We ran DFT-r2SCAN on HgLiKF6 (space group P312) and found that its volume per atom is 16 Å^3/atom. We ran r²SCAN+D3(BJ)-ATM on a freestanding sheet of W2Se3Te (space group P2/m) (1-layer) (remark: doubtful) and found that its EA is 3.8 eV. When O substituting for F (3-fold site) in KCd2F5 (space group Immm) (1 in 20) is calculated with r²SCAN+D4 (remark: doubtful: it includes the strain energy of another functional's geometry), the substitutional energy is 3.8 eV. When a Ge-for-Au substitution (Ge_Au) in Au4Ti (space group C2/m) (site fraction 1/24) is calculated with r²SCAN+SOC (remark: doubtful: it includes the strain energy of another functional's geometry), the substitutional energy is 1.4 eV. When In2Ag2GeO6 (space group C2/m) is calculated with r²SCAN+D3(BJ)-ATM, the volume per atom is 14 Å^3/atom. We ran DFT-r2SCAN on an O-for-F substitution (O_F) in Cs4HF3 (space group Pm-3m) (site fraction 1/12) and found that its computed largest eigenvalue gap in the neighborhood of the Fermi level is 3.005 eV and its computed energy separation between the highest filled and lowest empty states is 0.094 eV. When an Au-for-Pd substitution (Au_Pd) in Zn2CuPdBa4 (space group P-6m2) (site fraction 1/4) is calculated with r²SCAN+SOC, the density of states within about 0.4 eV of the Fermi energy is 0.839 states/eV per atom. When a (1 1 0)-oriented surface of Rh4RuHf5 (space group P4/mmm) (4.6 Å thick film) is calculated with DFT-HSE06 (remark: doubtful: it includes the strain energy of another functional's geometry), the surface energy σ is 1.7 J/m2. We ran rVV10 on ZrHfS2Se2 (space group Pm) and found that its volume per atom is 24 Å^3/atom. We ran DFT-r2SCAN on Ti5Si2N3 (space group Immm) and found that its enthalpy of formation is -1.2 eV/atom. When a (1 1 0)-oriented surface of Sn4Ru (space group Ccce) (8.2 Å thick film) is calculated with DFT-HSE06 (remark: doubtful), the density of states within about 0.2 eV of the Fermi energy is 0.469 states/eV per atom. When K4In4As3P (space group P1) is calculated with r²SCAN+D3(BJ), the enthalpy of formation is -0.6 eV/atom. We ran DFT-HSE06 on neutral H in an interstitial position (H_i) in Cu3Ag2Pd4 (space group C2/m) (relative to the pure elements, supercell of 36 atoms) (remark: doubtful: it includes the strain energy of another functional's geometry) and found that its formation energy E_f is -0.3 eV. We ran r²SCAN+SOC on Al4CuAg5 (space group Pm) and found that its density of states within about 0.4 eV of the Fermi energy is 0.251 states/eV per atom. When a Ga-for-Sn substitution (Ga_Sn) in thoreaulite (SnTa2O6) (site fraction 1/4) is calculated with DFT-r2SCAN, the total spin magnetic moment of the cell is 1 Bohr magnetons. When Al7Ag2LaCa2 (space group R-3m) is calculated with PET-OMAD-S (machine-learned potential), the isotropic shear modulus μ (Hill approximation) is 34.86 GPa, the E_VRH is 88.82 GPa, the elastic constant C11 is 111.3 GPa, the elastic constant C12 is 43.93 GPa, the elastic constant C13 is 38.69 GPa and the elastic constant C33 is 124.5 GPa. When Bi substituting for Ge in Mg3CuAl3Ge2 (space group P31m) (1 in 6) is calculated with DFT (LDA), the density of states within about 0.4 eV of the Fermi energy is 0.284 states/eV per atom. When a Te-for-As substitution (Te_As) (site 1 of 3) in Pt4SrAs6 (space group C2/c) (site fraction 1/24) is calculated with DFT-HSE06, the computed largest eigenvalue gap in the neighborhood of the Fermi level is 0.377 eV and the computed energy separation between the highest filled and lowest empty states is 0.000 eV. When Au4Cu2ZrPbTe8 (space group Amm2) is calculated with r²SCAN+rVV10, the density of states within about 0.4 eV of the Fermi energy is 0.510 states/eV per atom and the energy relative to the composition-weighted average of Au2CuPbTe4 and Au2CuZrTe4 in their I-42m forms is 0.474 meV atom⁻¹. When a Bi-for-Te substitution (Bi_Te) (site 1 of 2) in PtSnS3Te (space group Cm) (site fraction 1/4) is calculated with rVV10, the substitutional energy is 0.2 eV. When a thin (001)-oriented layer of Ta3Hf2 (parent-cubic {433} orientation, thickness of about 9 Å, with replacement of the outermost hafnium by scandium) is calculated with DFT-PBEsol, the average nearest-neighbour interatomic distance is 2.740 Å, the out-of-plane distance between the outermost atoms is 8.165 Å and the distance from a substituent to the closest unsubstituted atom of the slab is 2.883 Å. We ran DFT-r2SCAN on a Ga-for-Au substitution (Ga_Au) in Au2Nb3 (space group I4/mmm) (site fraction 1/10) and found that its density of states within about 0.4 eV of the Fermi energy is 0.575 states/eV per atom. When ZnCdMg2S4 (space group Cm) is calculated with DFT-PBEsol, the volume per atom is 22 Å^3/atom. We ran PET-OMat-S (machine-learned potential) on an As-for-Se substitution (As_Se) (site 4 of 4) in ReMo3Se8 (space group Imm2) (site fraction 1/16) (remark: doubtful: it includes the strain energy of another functional's geometry) and found that its substitutional energy is 0.2 eV.